Calculated properties

Within PBEsol+D3(BJ)-ATM, Ca3PBr3 (No. 221) is found to have an E_form of -2.0 eV/atom.
GeSO (No. 8) was studied in LDA (remark: doubtful: it includes the strain energy of another functional's geometry), where its E_form equals -1.0 eV/atom.
half-Heusler LiAlSn (F-43m) was studied in PET-OMAD-S (machine-learned potential), where its cell volume per atom equals 22 Å³/atom.
Zn2Ge (No. 225) was studied in HSE06, where its cell volume per atom equals 18 Å³/atom.
Li2Al (Cmmm) was studied in PBEsol, where its density of states within about 0.2 eV of the Fermi energy equals 0.280 states/eV per atom.
Within r²SCAN+rVV10, Li8Po3Te (No. 221) is found to have a calculated band gap Eg of 2.4 eV.
Ta4CuGa (No. 97) was studied in r²SCAN-L, where its density of states within about 0.2 eV of the Fermi energy equals 0.636 states/eV per atom.
CuGePS (No. 160) (under +1.12% shear between [1-100] and [11-20]) was studied in HSE06 (remark: doubtful), where its calculated band gap Eg equals 0.6 eV.
Be4Te3O (No. 215) was studied in r2SCAN, where its calculated band gap Eg equals 0.2 eV.
Ga2AlPAs2 (No. 156) was studied in PBEsol, where its hole effective mass (harmonic mean over directions) equals 0.144 m0, its modulus of rigidity (Hill average) equals 44.48 GPa, its VRH-averaged elastic modulus E equals 111.5 GPa, its elastic stiffness coefficient c11 equals 143.5 GPa and its elastic stiffness coefficient c12 equals 46.39 GPa.
Within PBEsol, Ra2SrCaBr8 (C2/m) is found to have a cell volume per atom of 35 Å³/atom.
Within HSE12s, Pt3Ag2Cu (No. 164) is found to have a frequency of the lowest Γ-point optical mode (negative values denote imaginary frequencies) of 33.19 1/cm.
Ti4IrAg (No. 123) (P = 8 GPa) was studied in HSE06, where its cell volume per atom equals 15 Å³/atom.
Within PBEsol, Hf2Ti2O (No. 164) is found to have a density of states within about 0.2 eV of the Fermi energy of 0.841 states/eV per atom, a modulus of rigidity (Hill average) of 58.35 GPa, a VRH-averaged elastic modulus E of 153.8 GPa, an elastic stiffness coefficient c11 of 205.3 GPa, an elastic stiffness coefficient c12 of 116.3 GPa and an elastic stiffness coefficient c13 of 97.33 GPa.
Sr2RuGa (No. 160) was studied in r2SCAN (remark: without LO-TO splitting), where its highest phonon wavenumber at q = 0 (without LO–TO splitting) equals 246 1/cm.
Within HSE06, SrZn2AlSi (No. 5) is found to have a cell volume per atom of 20 Å³/atom.